DFT results

Calculations on dissociative electron attachment to gas-phase BH2(OH2) producing BH2⁻ and H2O with CCSD(T)//ωB97X-D3(BJ) (remark: not checked against measurements; a ground state's spin is unsure; the neutral has a lower form) yield a thermochemical threshold at 0 K of 0.28 eV.